DFT results

When Na2Co(HPO3)2 [P212121] is calculated with r2SCAN+U, the formation energy from the elements is -1.9 eV atom⁻¹. When NiCo3 [P4/mmm] is calculated with r²SCAN, the net magnetization is 1.71 T and the spin polarisation at the Fermi level is -65 %. We ran r²SCAN on seligmannite CuPbAsS3 and found that its average partial charge on lead by Bader partitioning is 1.09 e, its average partial charge on copper by Bader partitioning is 0.51 e, its average partial charge on arsenic by Bader partitioning is 0.81 e and its average partial charge on sulfur by Bader partitioning is -0.80 e. When CoCeSb2 [P4/nmm] is calculated with r²SCAN, the ρλ along the worst axis is 74.7 ×10⁻¹⁶ Ω m² and the transport spin polarization is 48 %. When ZrCoP [Pnma] is calculated with r²SCAN, the imaginary part of the interband dielectric function at 3 eV is 17 and the imaginary part of the interband dielectric function at 5 eV is 10. When Sn2AuBa2 [C2/m] is calculated with r²SCAN, the formation energy from the elements is -0.8 eV atom⁻¹. We ran r2SCAN+U on SnCu3F8 [C222] and found that its total spin magnetic moment with spin-orbit coupling is 0.99 μB per formula unit. When AlIrCeH2 [P63/mmc] is calculated with r²SCAN, the mean atoms-in-molecules (AIM) basin volume for Ce is 19.5 Å3, the mean atoms-in-molecules (AIM) basin volume for Ir is 29.6 Å3, the mean atoms-in-molecules (AIM) basin volume for Al is 9.3 Å3 and the mean atoms-in-molecules (AIM) basin volume for H is 5.7 Å3.